With r²SCAN+rVV10, we obtain for the CoAl(110)/wz-ZnO(0001)/CoAl(110) stack in short circuit (8 cation planes thick, CsCl-type CoAl strained to fit the film, single domain, at the interface that the polarization points toward) (remark: not checked against measurements; an interface reacted) an interplanar distance from the film's interfacial cation layer to the nearest electrode plane of 2.35 Å, a first-layer buckling of the electrode of 0.08 Å, an areal Bader charge density of the nearer half of the electrode of -0.22 e/nm², an average net charge on the film's outermost oxygen atoms from Bader analysis of -1.25 e and a maximum height of the film's O atoms above its outermost cation plane of -0.68 Å. With r²SCAN ΔSCF, we obtain for a C–W defect pair (C_O–W_Hf) in monoclinic hafnium oxide (charge 0, on the O site with 3 Hf at 2.04 to 2.14 Å, atom: W with 1 C at 1.77 Å and 6 O at 2.02 to 2.47 Å, part of the defect) (remark: such values missed their lab check, which had only other elements) a ΔE_B(W 4f) relative to W_Hf (q = +2) of -3.06 eV, a W 4f initial-state CLS vs. W_Hf (q = +2) of -3.09 eV and a final-state component of the W 4f CLS (vs. W_Hf with q = +2) of 0.03 eV. With r2SCAN, we obtain for (0001) cleavage of Zr (zirconium) (space group P63/mmc, No. 194) (interlayer spacing 2.58 Å at the cleavage plane) (remark: not checked against measurements; r2SCAN probably overstates the clean faces' magnetism) a relaxed cleavage energy (sum over both faces, 1×1 cell) of 3.43 J/m^2, an unrelaxed work of separation (both surfaces combined) of 3.53 J/m^2, a maximum traction under rigid separation of 18.4 GPa, a separation δ at maximum traction of 0.95 Å and an unrelaxed cleavage energy per broken bond of 0.67 eV. Calculations on a Zn atom (neighbours O at 1.94, 2.01, 2.08 and 2.10 Å; nearest metal Zn at 2.89 Å; 5.36 Å from the defect) at an O vacancy holding one H (charge 0; as H on metal; the missing O was bonded to 3 In; nearest metals In at 2.1 Å, In at 2.2 Å, In at 2.8 Å, In at 3.5 Å and Zn at 3.6 Å) in amorphous InZnO_x (In/Zn = 1/5) with HSE06 on r²SCAN geometries (remark: a learned potential made the glass; it may ionize in a larger cell; this form is never the stable one in HSE06) yield an integrated s spin density within the atom's PAW sphere of 0.003 electrons, a l = 1 projected spin population in the atom's PAW augmentation sphere of 0.002 electrons and a d-orbital spin population in the atom's PAW sphere of 0.001 electrons.